Computed values

formula, symmetry, theory, remark, incompressibility [GPa]
AlB₃P₂As₂, "P3m1, No. 156", MACE-MPA-0 (machine-learned potential), doubtful: it relaxed to a cell whose proportions differ from the given one's by over 8%, 103
Zn₂GeSe₄, "I4̄2d, No. 122", PET-OMAD-S (machine-learned potential), -, 36
Al₃InAsSb₃, "Cm, No. 8", DFT-r2SCAN, -, 57
Li₄CuNCl₂, "Immm, No. 71", DFT (LDA), -, 45